DFT results

monoclinic SnCd2O4 (C2/m) by PET-OMAD-S (machine-learned potential) => Voigt–Reuss–Hill shear modulus 30.24 GPa, modulus of elasticity (Hill average) 80.85 GPa, total energy with respect to the Pbam structure 74.64 meV atom⁻¹, Hill-averaged Poisson ratio 0.337, longitudinal acoustic velocity (polycrystalline average) 4.127 km s⁻¹, v_t (polycrystal) 2.047 km s⁻¹
trigonal Cd4Sn2SeTe5 (P3m1) by DFT (PBEsol) => Voigt–Reuss–Hill shear modulus 23.17 GPa, modulus of elasticity (Hill average) 60.93 GPa, C11 83.70 GPa, C12 39.57 GPa, C13 42.09 GPa, C33 78.97 GPa
tetragonal In2AgPS2 (I-4m2) by DFT (PBEsol) => Voigt–Reuss–Hill shear modulus 20.12 GPa, modulus of elasticity (Hill average) 54.60 GPa, C11 100.2 GPa, C12 37.24 GPa, C13 54.58 GPa, C33 79.36 GPa
tetragonal InZrY2N (P4/mmm) by SevenNet-0 (machine-learned potential) => Voigt–Reuss–Hill shear modulus 37.36 GPa, modulus of elasticity (Hill average) 98.64 GPa, C11 156.3 GPa, C12 39.52 GPa, C13 59.85 GPa, C33 205.5 GPa
orthorhombic PbGeSiN4 (Imma) by PET-OMat-S (machine-learned potential) => Voigt–Reuss–Hill shear modulus 119.7 GPa, modulus of elasticity (Hill average) 295.8 GPa, Hill-averaged Poisson ratio 0.235, longitudinal acoustic velocity (polycrystalline average) 6.753 km s⁻¹, v_t (polycrystal) 3.974 km s⁻¹, θ_D from elastic constants 582.8 K
NiAs-type SnIr by PET-OMAD-S (machine-learned potential) => Voigt–Reuss–Hill shear modulus 50.87 GPa, modulus of elasticity (Hill average) 138.4 GPa, C11 191.8 GPa, C12 152.2 GPa, C13 127.6 GPa, C33 304.6 GPa
tetragonal Ti2Ta2GeSi (P4mm) by PET-OMat-S (machine-learned potential) => Voigt–Reuss–Hill shear modulus 79.73 GPa, modulus of elasticity (Hill average) 205.8 GPa, C11 228.8 GPa, C12 157.4 GPa, C13 93.63 GPa, C33 329.1 GPa
orthorhombic Sn4GeSi3 (Pmm2) by DFT (PBEsol) => Voigt–Reuss–Hill shear modulus 31.42 GPa, modulus of elasticity (Hill average) 79.58 GPa, Hill-averaged Poisson ratio 0.267, empirical-model Hv 4.744 GPa, longitudinal acoustic velocity (polycrystalline average) 4.529 km s⁻¹, v_t (polycrystal) 2.555 km s⁻¹
monoclinic HgAu2GeS2Te2 (C2) by MACE-MPA-0 (machine-learned potential) (remark: doubtful: it relaxed to a cell whose proportions differ from the given one's by over 8%) => Voigt–Reuss–Hill shear modulus 7.94 GPa, modulus of elasticity (Hill average) 21.32 GPa, Hill-averaged Poisson ratio 0.342, longitudinal acoustic velocity (polycrystalline average) 2.193 km s⁻¹, v_t (polycrystal) 1.074 km s⁻¹, θ_D from elastic constants 115.9 K
Pd5Ga (P-62m) by DFT (PBEsol) => Voigt–Reuss–Hill shear modulus 44.61 GPa, modulus of elasticity (Hill average) 124.3 GPa, C11 264.4 GPa, C12 176.8 GPa, C13 144.5 GPa, C33 289.5 GPa
tetragonal Al2CuNi (I-4m2) by EAM (force field) (remark: doubtful: it relaxed to a cell whose proportions differ from the given one's by over 8%) => Voigt–Reuss–Hill shear modulus 29.46 GPa, modulus of elasticity (Hill average) 79.41 GPa, C11 124.4 GPa, C12 77.50 GPa, C13 76.51 GPa, C33 89.47 GPa
rhombohedral Mg2SiGeSe6 (R3) by PET-OMAD-S (machine-learned potential) => Voigt–Reuss–Hill shear modulus 28.68 GPa, modulus of elasticity (Hill average) 74.46 GPa, C11 111.2 GPa, C12 44.65 GPa, C13 36.17 GPa, C33 98.36 GPa
MgHg2Zn3S6 (P3m1) by MACE-MPA-0+D3(BJ) (machine-learned potential) => Voigt–Reuss–Hill shear modulus 19.78 GPa, modulus of elasticity (Hill average) 53.90 GPa, C11 90.83 GPa, C12 53.39 GPa, C13 44.93 GPa, C33 120.9 GPa
orthorhombic ZnHgCd2Se2S2 (Pmm2) by MACE-MPA-0 (machine-learned potential) => Voigt–Reuss–Hill shear modulus 15.89 GPa, modulus of elasticity (Hill average) 42.84 GPa, maximum zone-centre vibrational frequency of the computational cell 265.1 1/cm, ΔE_mix vs. Pmm2 Cd2HgZnSe4 and Pmm2 Cd2HgZnS4 8.687 meV atom⁻¹, Hill-averaged Poisson ratio 0.348, longitudinal acoustic velocity (polycrystalline average) 3.508 km s⁻¹
orthorhombic Mo9V2Ti (Immm) by PET-MAD-S 1.6 (machine-learned potential) => Voigt–Reuss–Hill shear modulus 85.11 GPa, modulus of elasticity (Hill average) 220.5 GPa, maximum zone-centre vibrational frequency of the computational cell 273.5 1/cm, ΔE_mix vs. Fm-3m VMo3 and Fm-3m TiMo3 -2.468 meV atom⁻¹, Hill-averaged Poisson ratio 0.296, longitudinal acoustic velocity (polycrystalline average) 5.648 km s⁻¹
orthorhombic HgPb2S3 (Cmcm) by DFT (PBEsol) => Voigt–Reuss–Hill shear modulus 23.15 GPa, modulus of elasticity (Hill average) 61.16 GPa, Hill-averaged Poisson ratio 0.321, longitudinal acoustic velocity (polycrystalline average) 3.281 km s⁻¹, v_t (polycrystal) 1.684 km s⁻¹, θ_D from elastic constants 194.4 K
hexagonal Zn4ScLa (P6/mmm) by SevenNet-0 (machine-learned potential) => Voigt–Reuss–Hill shear modulus 15.65 GPa, modulus of elasticity (Hill average) 43.24 GPa, C11 103.4 GPa, C12 64.52 GPa, C13 45.04 GPa, C33 63.01 GPa
monoclinic LuFCl2 (C2/c) by SevenNet-0 (machine-learned potential) => Voigt–Reuss–Hill shear modulus 18.42 GPa, modulus of elasticity (Hill average) 50.08 GPa, Hill-averaged Poisson ratio 0.360, longitudinal acoustic velocity (polycrystalline average) 3.888 km s⁻¹, v_t (polycrystal) 1.819 km s⁻¹, θ_D from elastic constants 225.6 K
NiPd2Sn (P4/mmm) by PET-OMAD-S (machine-learned potential) => Voigt–Reuss–Hill shear modulus 66.11 GPa, modulus of elasticity (Hill average) 175.4 GPa, maximum zone-centre vibrational frequency of the computational cell 242.3 1/cm, ΔE_mix vs. Pm-3m Pd3Sn and Pm-3m Ni3Sn 38.96 meV atom⁻¹, Hill-averaged Poisson ratio 0.326, longitudinal acoustic velocity (polycrystalline average) 4.818 km s⁻¹
BaIn5 (P6/mmm) by PET-OMat-S (machine-learned potential) => Voigt–Reuss–Hill shear modulus 7.04 GPa, modulus of elasticity (Hill average) 19.64 GPa, C11 51.88 GPa, C12 47.09 GPa, C13 11.97 GPa, C33 46.92 GPa
monoclinic Cu2ScYTe4 (P2/m) by PET-OMat-S (machine-learned potential) => Voigt–Reuss–Hill shear modulus 21.81 GPa, modulus of elasticity (Hill average) 55.75 GPa, Hill-averaged Poisson ratio 0.278, longitudinal acoustic velocity (polycrystalline average) 3.493 km s⁻¹, v_t (polycrystal) 1.937 km s⁻¹, θ_D from elastic constants 212.7 K
trigonal Sn2HfSc3N2 (P3m1) by MACE-MPA-0 (machine-learned potential) => Voigt–Reuss–Hill shear modulus 71.20 GPa, modulus of elasticity (Hill average) 177.6 GPa, C11 217.3 GPa, C12 80.60 GPa, C13 66.73 GPa, C33 193.7 GPa
rhombohedral LuSbO3 (R3m) by MACE-MPA-0 (machine-learned potential) => Voigt–Reuss–Hill shear modulus 33.78 GPa, modulus of elasticity (Hill average) 89.43 GPa, maximum zone-centre vibrational frequency of the computational cell 691.8 1/cm, Hill-averaged Poisson ratio 0.324, longitudinal acoustic velocity (polycrystalline average) 4.406 km s⁻¹, v_t (polycrystal) 2.249 km s⁻¹
cubic La3CAs (Pm-3m) by PET-MAD-S 1.6 (machine-learned potential) => Voigt–Reuss–Hill shear modulus 36.79 GPa, modulus of elasticity (Hill average) 93.40 GPa, C11 141.4 GPa, C12 30.61 GPa, C44 27.82 GPa, Hill-averaged Poisson ratio 0.270
tetragonal Na2Rb2STe (P4mm) by PET-OMat-S (machine-learned potential) => Voigt–Reuss–Hill shear modulus 9.66 GPa, modulus of elasticity (Hill average) 24.55 GPa, C11 32.96 GPa, C12 6.36 GPa, C13 13.56 GPa, C33 27.69 GPa
tetragonal AgPd8 (I4/mmm) by EAM (force field) => Voigt–Reuss–Hill shear modulus 45.92 GPa, modulus of elasticity (Hill average) 127.1 GPa, C11 257.7 GPa, C12 125.2 GPa, C13 165.8 GPa, C33 219.3 GPa
hexagonal AuTi4SiN2 (P-6m2) by PET-OMat-S (machine-learned potential) => Voigt–Reuss–Hill shear modulus 86.28 GPa, modulus of elasticity (Hill average) 221.4 GPa, C11 265.1 GPa, C12 106.4 GPa, C13 118.7 GPa, C33 323.9 GPa
Ga2AlPSb2 (P3m1) by PET-OMat-S (machine-learned potential) => Voigt–Reuss–Hill shear modulus 30.28 GPa, modulus of elasticity (Hill average) 76.03 GPa, C11 95.49 GPa, C12 32.15 GPa, C13 24.93 GPa, C33 111.8 GPa
CrB-type CaSi (Cmcm) by PET-OMAD-S (machine-learned potential) => Voigt–Reuss–Hill shear modulus 41.01 GPa, modulus of elasticity (Hill average) 98.13 GPa, Hill-averaged Poisson ratio 0.197, longitudinal acoustic velocity (polycrystalline average) 6.644 km s⁻¹, v_t (polycrystal) 4.083 km s⁻¹, θ_D from elastic constants 471.7 K
monoclinic GaInSe2Te (Cm) by PET-OMat-S+D3(BJ) (machine-learned potential) => Voigt–Reuss–Hill shear modulus 12.63 GPa, modulus of elasticity (Hill average) 32.82 GPa, Hill-averaged Poisson ratio 0.299
orthorhombic NbHfCN (Pmma) by PET-MAD-S 1.6 (machine-learned potential) => Voigt–Reuss–Hill shear modulus 156.7 GPa, modulus of elasticity (Hill average) 385.9 GPa, Hill-averaged Poisson ratio 0.232, longitudinal acoustic velocity (polycrystalline average) 6.459 km s⁻¹, v_t (polycrystal) 3.817 km s⁻¹, θ_D from elastic constants 558.0 K
rhombohedral Ga3GdO6 (R3) by r2SCAN meta-GGA => Voigt–Reuss–Hill shear modulus 73.97 GPa, modulus of elasticity (Hill average) 195.8 GPa, maximum zone-centre vibrational frequency of the computational cell 694.9 1/cm, max. atomic spin moment m_s 6.898 Bohr magnetons, ΔE_mix vs. R-3c Ga2O3 and R-3c Gd2O3 50.56 meV atom⁻¹, Hill-averaged Poisson ratio 0.324